Relaxed structures from a DFT study of these cases:
- H in place of one Al atom in the top plane of the Al-terminated γ-TiAl(110) surface; indices of the four-atom cell, H sits at the side of the vacancy
- H in place of one Al atom 2.7 Å below the Al-terminated γ-TiAl(110) surface; indices of the four-atom cell, H sits at the side of the vacancy
- H in place of one Al atom 5.5 Å below the Al-terminated γ-TiAl(110) surface; indices of the four-atom cell, H sits at the side of the vacancy

They can include metastable forms, forms that only their symmetry keeps from distorting, and reference structures, such as a clean host or a free molecule. Many lattices were held, and may come from another functional. Learned potentials proposed many of the starting structures, and made any amorphous part.

A slab (29 Al, 1 H and 24 Ti atoms), relaxed in rev-vdW-DF2 with the first 18 atoms held:
54
Lattice="8.5959 0 0 -2.7507 7.9604 0 0 0 24.7" pbc="T T F"
Al 4.298 0 5.5
Al -0.459 1.327 5.5
Al 3.381 2.654 5.5
Al -1.375 3.98 5.5
Al 2.464 5.307 5.5
Al -2.292 6.634 5.5
Ti 1.92 0.663 6.904
Ti 5.759 1.99 6.904
Ti 1.003 3.317 6.904
Ti 4.842 4.644 6.904
Ti 0.086 5.97 6.904
Ti 3.925 7.297 6.904
Al 4.298 0 8.307
Al -0.459 1.327 8.307
Al 3.381 2.654 8.307
Al -1.375 3.98 8.307
Al 2.464 5.307 8.307
Al -2.292 6.634 8.307
Ti 1.926 0.666 9.729
Ti 5.755 1.989 9.728
Ti 1.007 3.319 9.733
Ti 4.836 4.643 9.732
Ti 0.093 5.972 9.733
Ti 3.919 7.294 9.733
Al 4.299 0 11.12
Al 8.136 1.325 11.111
Al 3.382 2.654 11.118
Al -1.376 3.982 11.113
Al 2.465 5.307 11.135
Al -2.291 6.632 11.112
Ti 1.915 0.661 12.494
Ti 5.763 1.994 12.496
Ti 0.997 3.315 12.508
Ti 4.84 4.644 12.508
Ti 0.087 5.972 12.512
Ti 3.931 7.296 12.515
Al 4.299 0.002 13.907
Al 8.133 1.329 13.914
Al 3.385 2.652 13.903
Al -1.375 3.981 13.919
Al 6.301 6.631 13.907
Al 2.463 5.31 13.97
Ti 1.881 0.653 15.338
Ti 5.774 1.994 15.348
Ti 0.987 3.296 15.312
Ti 4.867 4.643 15.329
Ti 0.031 5.967 15.325
Ti 3.947 7.31 15.334
Al 4.286 0.024 16.597
Al 3.386 2.621 16.597
H 4.639 6.054 16.622
Al -0.458 1.346 16.664
Al -1.328 3.985 16.664
Al -2.219 6.652 16.702

A slab (29 Al, 1 H and 24 Ti atoms), relaxed in rev-vdW-DF2 with the first 18 atoms held:
54
Lattice="8.5959 0 0 -2.7507 7.9604 0 0 0 24.7" pbc="T T F"
Al 4.298 0 5.5
Al -0.459 1.327 5.5
Al 3.381 2.654 5.5
Al -1.375 3.98 5.5
Al 2.464 5.307 5.5
Al -2.292 6.634 5.5
Ti 1.92 0.663 6.904
Ti 5.759 1.99 6.904
Ti 1.003 3.317 6.904
Ti 4.842 4.644 6.904
Ti 0.086 5.97 6.904
Ti 3.925 7.297 6.904
Al 4.298 0 8.307
Al -0.459 1.327 8.307
Al 3.381 2.654 8.307
Al -1.375 3.98 8.307
Al 2.464 5.307 8.307
Al -2.292 6.634 8.307
Ti 1.918 0.664 9.729
Ti 5.756 1.989 9.724
Ti 1.006 3.318 9.729
Ti 4.844 4.644 9.733
Ti 0.086 5.97 9.736
Ti 3.925 7.296 9.736
Al 4.298 -0.001 11.115
Al 8.132 1.324 11.113
Al 3.38 2.655 11.116
Al -1.372 3.989 11.114
Al 2.464 5.307 11.13
Al -2.291 6.634 11.123
Ti 1.903 0.662 12.497
Ti 5.767 2.001 12.481
Ti 0.988 3.314 12.502
Ti 4.853 4.649 12.51
Ti 0.098 5.978 12.523
Ti 3.921 7.295 12.524
Al 4.289 0.039 13.886
Al 8.117 1.308 13.93
Al 3.379 2.654 13.898
Al -1.368 4.01 13.927
Al 2.47 5.28 13.924
Al -2.287 6.638 13.95
Ti 1.91 0.683 15.329
Ti 5.78 2.028 15.313
Ti 0.949 3.283 15.315
Ti 4.867 4.655 15.316
Ti 0.197 6.022 15.408
Ti 3.816 7.256 15.4
H 2.071 6.473 16.431
Al 4.254 0.175 16.635
Al 3.358 2.711 16.606
Al 8.117 1.303 16.651
Al -1.348 4.023 16.66
Al 6.29 6.63 16.656

A slab (29 Al, 1 H and 24 Ti atoms), relaxed in rev-vdW-DF2 with the first 18 atoms held:
54
Lattice="8.5959 0 0 -2.7507 7.9604 0 0 0 24.7" pbc="T T F"
Al 4.298 0 5.5
Al -0.459 1.327 5.5
Al 3.381 2.654 5.5
Al -1.375 3.98 5.5
Al 2.464 5.307 5.5
Al -2.292 6.634 5.5
Ti 1.92 0.663 6.904
Ti 5.759 1.99 6.904
Ti 1.003 3.317 6.904
Ti 4.842 4.644 6.904
Ti 0.086 5.97 6.904
Ti 3.925 7.297 6.904
Al 4.298 0 8.307
Al -0.459 1.327 8.307
Al 3.381 2.654 8.307
Al -1.375 3.98 8.307
Al 2.464 5.307 8.307
Al -2.292 6.634 8.307
Ti 1.92 0.66 9.725
Ti 5.762 1.992 9.734
Ti 0.995 3.317 9.73
Ti 4.846 4.645 9.732
Ti 0.089 5.972 9.728
Ti 3.92 7.296 9.729
Al 4.293 0.006 11.119
Al -0.456 1.335 11.117
Al 3.374 2.647 11.111
Al 7.218 3.977 11.128
Al 2.468 5.306 11.115
Al 6.302 6.63 11.115
Ti 1.916 0.658 12.494
Ti 5.72 1.995 12.504
Ti 1.036 3.329 12.498
Ti 4.806 4.611 12.502
Ti 0.088 5.975 12.492
Ti 3.936 7.308 12.49
Al 4.28 0.008 13.911
Al -0.442 1.347 13.9
H 4.751 3.122 13.878
Al -1.325 4.002 13.9
Al 2.449 5.314 13.91
Al 6.302 6.616 13.902
Ti 5.751 2.004 15.268
Ti 4.812 4.62 15.271
Ti 3.938 7.307 15.295
Ti 1.874 0.629 15.369
Ti 0.974 3.323 15.365
Ti 0.091 5.982 15.362
Al 3.378 2.643 16.532
Al 4.309 0.034 16.625
Al 8.101 1.33 16.643
Al 7.179 3.976 16.619
Al 2.489 5.298 16.628
Al 6.266 6.604 16.633

A slab (29 Al, 1 H and 24 Ti atoms), relaxed in rev-vdW-DF2 with the first 18 atoms held:
54
Lattice="8.5959 0 0 -2.7507 7.9604 0 0 0 24.7" pbc="T T F"
Al 4.298 0 5.5
Al -0.459 1.327 5.5
Al 3.381 2.654 5.5
Al -1.375 3.98 5.5
Al 2.464 5.307 5.5
Al -2.292 6.634 5.5
Ti 1.92 0.663 6.904
Ti 5.759 1.99 6.904
Ti 1.003 3.317 6.904
Ti 4.842 4.644 6.904
Ti 0.086 5.97 6.904
Ti 3.925 7.297 6.904
Al 4.298 0 8.307
Al -0.459 1.327 8.307
Al 3.381 2.654 8.307
Al -1.375 3.98 8.307
Al 2.464 5.307 8.307
Al -2.292 6.634 8.307
Ti 1.921 0.66 9.719
Ti 5.719 1.994 9.737
Ti 1.039 3.331 9.72
Ti 4.802 4.612 9.738
Ti 0.089 5.976 9.714
Ti 3.94 7.31 9.723
Al 4.291 0 11.099
Al -0.449 1.358 11.1
H 4.752 3.128 11.097
Al -1.329 3.994 11.098
Al 2.457 5.331 11.101
Al 6.302 6.617 11.103
Ti 1.919 0.665 12.485
Ti 5.708 1.998 12.459
Ti 1.043 3.338 12.479
Ti 4.796 4.614 12.463
Ti 0.09 5.981 12.49
Ti 3.937 7.317 12.48
Al 4.295 0.012 13.894
Al -0.462 1.345 13.884
Al 3.373 2.656 13.906
Al 7.21 3.985 13.871
Al 2.466 5.321 13.898
Al 6.297 6.637 13.891
Ti 1.907 0.668 15.318
Ti 5.758 2.004 15.308
Ti 0.988 3.326 15.308
Ti 4.842 4.654 15.311
Ti 0.085 5.983 15.316
Ti 3.92 7.306 15.313
Al 4.294 0.017 16.629
Al 8.13 1.339 16.624
Al 3.377 2.665 16.625
Al 7.214 3.991 16.619
Al 2.463 5.314 16.63
Al 6.297 6.641 16.629
